## freestanding (111)-oriented Hf₀.₅Zr₀.₅O₂ thin film 5 cation layers thick, cut from the ferroelectric orthorhombic Pca2_1 phase, c is the polar axis, cation planes alternate between Hf and Zr, in-plane strain -1.5% (biaxial), nothing adsorbed
r2SCAN+rVV10 results
remark: not checked against measurements; it may have no barrier to the lower form; only metastable
vacuum level at the polarization's positive face minus that at its negative face: -2.16 eV